the CH2CH2CH2CH2CH2CH2CH2CH2 ring adsorbed on Cu(111) was studied in detailed balance with unit sticking on rev-vdW-DF2 (remark: this method missed its lab check on binding energies), where its log10 k_des(200 °C) in s⁻¹ equals 10.0, its log10 k_des(300 °C) in s⁻¹ equals 11.0 and its log10 k_des(400 °C) in s⁻¹ equals 11.7.

Within detailed balance with unit sticking on optB88-vdW//rev-vdW-DF2, CH3NCH2 on Al-terminated θ-CuAl2(001) (remark: the same calculation in rev-vdW-DF2 missed its lab check on binding energies) is found to have a log10 k_des(200 °C) in s⁻¹ of -7.4, a log10 k_des(300 °C) in s⁻¹ of -3.0 and a log10 k_des(400 °C) in s⁻¹ of 0.1.